We ran HSE06 hybrid DFT on nickel platinum oxide (NiPtO4) [P-3m1, No. 164] (uniaxial strain ∥ [0001]: -1%) and found that its calculated band gap is 1.26 eV.
We ran r2SCAN0 on Cs2SnO2 [P-1] and found that its calculated band gap is 3.18 eV.